First-principles data

At the DFT-r2SCAN level, YCu2Al3 [P6/mmm] (+3% shear strain between [0001] and [11-20]) shows an electronic DOS in a window of about ±0.2 eV centered on the Fermi energy of 0.237 states/eV per atom, an E_strained − E_unstrained of 4.023 meV atom⁻¹ and a τ_shear of 2.606 GPa. At the HSE06+D3(BJ) level, CCl2F2 [Fdd2] shows a calculated VBM–CBM gap of 7.44 eV. According to DFT-PBEsol, LaRh2B2N [I4/mmm] has a min. optical phonon freq. at Γ (imag. as negative) of 116.7 1/cm, an e-ph resistivity at room temperature (I ∥ ab) of 10.55 uOhm cm, a phonon resistivity ρph parallel to c at room temperature of 9.584 uOhm cm, a λe-ph of 0.207 and a 300 K electron mean free path of 19.97 nm. At the DFT-PBEsol level, Co2Al2Si [P-3m1] shows a bulk resistivity at room temperature of 11.0 uOhm cm. According to DFT-r2SCAN, Si₆WZr₂ [C222] (in the unit cell of Ta₂WSi₆) has an avg. NN distance rNN of 2.523 Å and an average distance from the Zr site to its 10 nearest neighbors of 2.683 Å. According to DFT-PBEsol, As₄CdGa₂Si [I-42m] has a min. optical phonon freq. at Γ (imag. as negative) of 57.09 1/cm. According to rVV10, CdSnTe₂ [P3m1] (+3% (0001) biaxial strain, out-of-plane dimension fixed) (remark: without LO-TO splitting) has a maximum zone-center phonon frequency (no LO-TO splitting) of 153 1/cm. At the PBE0-1/3 level, Al6As5Sb [P3m1] (+3% biaxial strain in the (0001) plane, other dimensions held) shows a calculated VBM–CBM gap of 2.48 eV. At the DFT-r2SCAN level, AlB2N2P [I-4m2] (at 10 GPa) shows a relative change in volume ΔV/V0 of -4.083 %. At the r2SCAN+D3(BJ)-ATM level, InS₃Sb [Cmc2₁] (-2.4% [010] uniaxial strain) shows an E_strained − E_unstrained of 1.664 meV atom⁻¹ and a uniaxial stress (tension positive) of -0.988 GPa. According to HISS, Cs4Au2HCl [P2/m] has a volume of 44.1 Å³/atom. According to DFT-r2SCAN, barium nickel trioxide [P6₃mc] (+1.6% [1-100] uniaxial strain) (remark: doubtful; without LO-TO splitting) has a maximum zone-center phonon frequency (no LO-TO splitting) of 646 1/cm. At the mBEEF level, dizirconium silicide [I4/mcm] ((001) biaxial strain, ε = -1.6%) shows an electronic DOS in a window of about ±0.2 eV centered on the Fermi energy of 0.509 states/eV per atom, an E_strained − E_unstrained of 8.646 meV atom⁻¹ and a mean biaxial stress (tension positive) of -4.293 GPa. At the r2SCAN+rVV10 level, 1T-HfS2 [P-3m1] (at 4.5 GPa) shows a calculated direct gap Eg,dir of 1.961 eV. At the DFT-r2SCAN level, Ba₂S₂Se [C2/m] shows a polycrystalline transverse sound velocity of 1.971 km s⁻¹ and a Debye temperature (elastic) of 208.5 K. According to AFQMC, Al2PSbO8 [Cmmm] has a cohesion energy of 5.367 eV/atom.